Computed values

amorphous oxide of In and Ga in the atomic ratio 1:5, O atom (bonded to 2 Ga; 3.89 Å from the defect) at interstitial H (charge +1; as a hydroxyl; nearest metals Ga at 2.4 Å, Ga at 2.5 Å, Ga at 2.6 Å, In at 2.8 Å and Ga at 2.8 Å) / LAK on r2SCAN geometries (remark: such values missed their lab check; a learned potential made the glass) / quadrupole coupling C_Q of ¹⁷O 4.17 MHz
a 5-atom Ni cluster on Ir(111), lowest flat-lying form / r2SCAN+rVV10 / shortest Ni-Ni distance within the cluster 2.44 Å / shortest distance to a surface Ir atom 2.42 Å / net Bader charge on the cluster 0.97 e / net Hirshfeld spin moment on the cluster 4.2 μB / adhesion energy against the free cluster frozen in this shape (positive if bound) 12.52 eV
indium nitride (InN), substitutional Zr impurity at the In site, charge +1, no free-carrier scattering, averaged over directions / HSE06 (partly with r2SCAN force constants) + T-matrix and Boltzmann transport (remark: the same calculation in r2SCAN missed its lab check on dopants that give free carriers; the defect's scattering is probably a little low) / threshold defect concentration (lowering the lattice thermal conductivity at 300 K by 10%) 1.5e+19 cm⁻³ / threshold defect concentration (lowering the lattice thermal conductivity at 300 K by 50%) 3.7e+20 cm⁻³
bare Nb(110), ordered monolayer of the carboxylic acid C7H6O2 (R-COOH → RCOO* + ½ H2, R = phenyl), 4.34 molecules per nm², 2 per cell / optB88-vdW on rev-vdW-DF2 geometries (remark: not checked against measurements; a carboxylate has bent over, and binds through its carbon too) / reaction energy per molecule (from the uncoated surface and the gas, negative if favourable) -3.58 eV
InGaZnO₄ (amorphous, low density, 5.53 g/cm³), O atom (bonded to 1 Ga and 2 Zn; 2.27 Å from the defect) at an O vacancy with one H 4.3 Å away (charge +1; as H on metal; the missing O was bonded to 3 Ga and 1 Zn; the metals nearest to the vacant site are Ga at 2.1 Å, Zn at 2.2 Å, Ga at 2.4 Å, Ga at 2.5 Å and Ga at 3.1 Å) / r²SCAN (remark: not checked against measurements; a learned potential made the glass; the structure isn't a minimum in HSE06; without the cell's charged background, about 0.2 eV higher per unit of positive charge; with the core hole its sign may differ) / initial-state O 1s binding-energy shift (relative to its element's mean in the defect-free film) -0.50 eV / initial-state O 1s binding-energy shift (relative to the same atom without the defect) -0.14 eV
AlN(101̄0) with adsorbed NH₂ (one per top Al) and H (one per top N), reaction N-H* + N-Ta(NH2)4* → (N)2Ta(NH2)3* + NH3 (condensation; following N-H* + TaCl5 → N-TaCl4* + HCl and then N-TaCl4* + NH3 → N-TaCl3(NH2)* + HCl and then N-TaCl3(NH2)* + NH3 → N-TaCl2(NH2)2* + HCl and then N-TaCl2(NH2)2* + NH3 → N-TaCl(NH2)3* + HCl and then N-TaCl(NH2)3* + NH3 → N-Ta(NH2)4* + HCl; the grafted Ta is bonded to one N of the surface), 0.93 nm² cell / ωB97M-V//r2SCAN+rVV10 (remark: not checked against measurements; a surface group had already gained or lost an atom, unlike in the equation; the starting fragment isn't quite the equation's) / activation barrier (from an intermediate) 0.66 eV / reverse barrier (from an intermediate) 0.54 eV
bare tetragonal SrTiO3(001), SrO-ended, ordered monolayer of the thiol C10H5F17S (R-SH → RS* + H*, R = 1H,1H,2H,2H-perfluorodecyl, H* on a surface anion), 3.3 molecules per nm², 1 per cell / rev-vdW-DF2 (remark: this kind of calculation missed its lab check; such tilts were far too large) / tilt of the tails from the surface normal 29 degrees
the reaction Si2H6* → SiH3SiH2* + H* on Ni-terminated δ-Ni2Si(100) (axes b < a < c) precovered with 5.7 CO per nm², 1.05 nm² cell / r2SCAN+rVV10//rev-vdW-DF2 (remark: the same calculation in rev-vdW-DF2 missed its lab check on clean surfaces' barriers; an adsorbate has partly split; it may split as it lands) / activation barrier from the adsorbed reactant 0.14 eV
α-cristobalite SiO2(101) with 4.9 single silanols per nm², reaction Ga-O-H* + TiCl4 → Ga-O-TiCl3* + HCl (next cycle's ligand exchange; following O-H* + GaMe3 → O-GaMe2* + CH4 and then O-GaMe2* + H2O → O-GaMe(OH)* + CH4 and then O-GaMe(OH)* + H2O → O-Ga(OH)2* + CH4; the grafted Ga is bonded to one O and one OH of the surface), 1.63 nm² cell / HSE06-D3(BJ)//r2SCAN+rVV10 (remark: not checked against measurements; the starting surface has a lower form) / adsorption energy before reaction (negative if bound) -1.17 eV / reaction energy (from the separated reactants to the separated products) -0.49 eV / reaction energy (from the separated reactants to the separated products, at the best site found) -0.63 eV / reaction energy (from the separated reactants to the adsorbed products, before desorption) -0.81 eV / desorption energy of the gaseous product 0.33 eV
θ-Al2O3 (C2/m), Pd migration by the interstitial mechanism, path: the lowest for long-range travel along one line, charge +2 / r²SCAN (remark: a rival form or path lies close; not checked against measurements) / migration volume (positive if pressure raises the barrier) 4.1 Å³ / slope of the migration barrier with tensile biaxial strain in the (001) plane -268 meV/% / slope of the migration barrier with tensile strain under uniaxial stress along [100] -88 meV/%
Si₃Ge:P (host space group P-4m2, [P] = 1.9×10²⁰ cm⁻³, 0.521% of Si sites), ordered alloy, periodic array of neutral dopants, site beside 4 Si, at the undoped r2SCAN lattice, site symmetry -42m, no spin-orbit coupling / r²SCAN (remark: not checked against measurements; another form is close in energy, and other methods may prefer it; the sampled k-points may miss some valleys) / Fermi level above the conduction band edge 0.224 eV
gas-phase ion-pair formation e⁻ + Te(NH2)(OtBu) → Te(NH2)⁻ + OtBu⁺ (rearranged) + e⁻ / B2GP-PLYP-D3(BJ)//ωB97X-D3(BJ) (remark: not checked against measurements) / thermochemical threshold energy at 0 K 6.74 eV
lanthanum replacing hafnium paired with a vacancy of oxygen at the 180-degree domain wall on (110) in polar orthorhombic (Pca21) Hf₀.₅Zr₀.₅O₂, with the tetragonal pattern reversed and the polar layers in register, cations ordered in planes that alternate along c, charge +1, defect at (0, 0, 0) and (0.25, -0.25, -0.25) of the non-polar parent's cell, 3-fold O site, one defect per 74 Å² of wall / r2SCAN+rVV10 (remark: not checked against measurements; the defect changes its form as the wall passes; a layer can be half reversed, so the wall's places are only nominal; the wall slides freely from some places; the wall is held partway through a step, so it depends on the defects' spacing; uncorrected for its images' field, which can attract the wall) / binding energy to the wall (positive if they attract) 0.642 eV
restructured C54 TiSi₂(001) with 3.8 S nm⁻² adsorbed on the initially bare surface, reaction 1/2 S2(g) → S(surface), 1.57 nm² cell / r2SCAN+rVV10 (remark: not checked against measurements; a rebuilt layer, which a real surface needn't reach) / mean reaction energy (from zero up to this coverage) -2.86 eV / mean reaction energy (from 0.6 per nm² up to this coverage) -2.83 eV
amorphous InGaZnO_x (In/Ga/Zn molar ratio 2/3/1), O atom (neighbours Ga at 1.79 Å (which has 4 O), In at 2.09 Å (6 O); 3.47 Å from the defect) at an O vacancy (charge +2; the missing O was bonded to 1 In, 1 Ga and 1 Zn; nearest metals In at 2.8 Å, Zn at 2.9 Å, Ga at 3.1 Å, In at 3.3 Å and Ga at 3.5 Å), 1 eV broadening, energy scale calibrated to ZnO's measured peak / r2SCAN with half a core hole (remark: not checked against measurements; a learned potential made the glass; includes a lasting rearrangement of the glass) / peak cross-section of the O K-edge absorption (1st of 3 peaks) 1.25 Mb / peak cross-section of the O K-edge absorption (2nd of 3 peaks) 0.94 Mb / peak cross-section of the O K-edge absorption (3rd of 3 peaks) 0.50 Mb
Ge at the Rh(111)/TiN(111) coincidence interface with N-terminated TiN, one solute atom per 1.00 nm², matched at 16:13 surface cells, rotated by 13.9°, TiN strained by -0.4% and -0.4% / r²SCAN (remark: not checked against measurements; an idealized interface, with no sites tried inside the TiN; the host has moments that may be an artifact) / free-surface segregation energy from a substitutional site in bulk Rh (negative if bound) (solute on the Rh fracture surface) -1.03 eV
distorted, bare (100) slab of cubic TaN, O atom (bonded to Mo, and to Ta of the surface) of intact adsorbed MoOCl4, coverage 0.65 per nm² / PBEsol ΔSCF on r2SCAN+rVV10 geometries (remark: not checked against measurements; the thin slab distorts; the surface is metastable, as it has a lower form; partly dissociated, with a bond stretched by over 18%; the slab is probably too thin, so it may be 0.4 eV off; at best metastable, as a reacted form is lower) / core-level O 1s binding-energy shift (relative to O bonded to Mo in gaseous MoOCl4, after adding the adsorbate-free surface's work function) -5.66 eV
Ti substituting for Sc at the Al₃Sc(111)/N-terminated TiN(111) coincidence interface, one solute atom per 0.87 nm², matched at 1:4 surface cells, rotated by 0°, TiN strained by -3.4% and -3.4% / r²SCAN (remark: this method missed its lab check; an idealized interface, with no sites tried inside the TiN; the conductor would break within itself first) / Rice-Wang change in the work of separation per solute atom (negative if embrittling) (solute on the Al3Sc fracture surface) -0.23 eV / change in the work of separation per area (solute on the Al3Sc fracture surface) -0.04 J/m²
amorphous InGaZnO_x (In/Ga/Zn molar ratio 1/3/6), O atom (bonded to 3 Ga; 3.15 Å from the defect) at an O vacancy (charge 0; the missing O was bonded to 1 Ga and 3 Zn; nearest metals Ga at 1.6 Å, Zn at 1.6 Å, Zn at 2.1 Å, Zn at 2.4 Å and Ga at 3.4 Å) / LAK on r2SCAN geometries (remark: such values missed their lab check; a learned potential made the glass) / quadrupole coupling C_Q of ¹⁷O 4.19 MHz
monoclinic HfO₂ (P2₁/c), La-Ta pair (La_Hf–Ta_Hf), charge -1, spin 1/2, about C1 symmetry, nucleus: O with 3 Hf at 2.07 to 2.34 Å, 1 Ta at 2.25 Å and 1 O at 2.38 Å, 2.25 Å from the atom with the most spin / HSE (remark: the sign means little, as η is near 1) / quadrupole coupling eQVzz/h of ¹⁷O 1.40 MHz / field-gradient asymmetry η 0.92
rhombohedral LaAlO3 (R-3c), N on O's site next to a vacancy of Al, in its lowest form at each charge / HSE (remark: not checked against measurements) / transition level above valence band (+2/+1) 1.74 eV
amorphous In-Ga-Zn oxide (In:Ga:Zn = 1:4:1), O atom (bonded to 3 Ga; 3.16 Å from the defect) at an O vacancy holding two H (charge +2; as one H on metal and a hydroxyl; the missing O was bonded to 1 In, 1 Ga and 1 Zn; nearest metals Ga at 2.0 Å, In at 2.2 Å, Zn at 2.2 Å, Ga at 3.2 Å and Ga at 3.8 Å) / r²SCAN (remark: such values missed their lab check; a learned potential made the glass) / quadrupole coupling C_Q of ¹⁷O 6.11 MHz / field-gradient asymmetry η 0.12
amorphous InGaZnO_x (In/Ga/Zn molar ratio 2/1/3), O atom (bonded to 2 In and 1 Ga at 1.84 to 2.31 Å), defect-free, quenched sample 6 / r2SCAN with semicore states (remark: such values missed their lab check; a learned potential made the glass; the sign means little, as η is near 1) / quadrupole coupling C_Q of ¹⁷O -4.92 MHz
Hf on Si's site near the interface of monoclinic HfO2(001) on amorphous SiO2, 2.6 Å into the amorphous SiO2 from interface 2, at a site bonded to 4 O, Fermi level at the VBM of monoclinic HfO2, against hcp Hf and Si / HSE (remark: one site in one model; a hybrid's energy for a metal is a doubtful reference; not checked against measurements) / formation energy (charge 0) -0.66 eV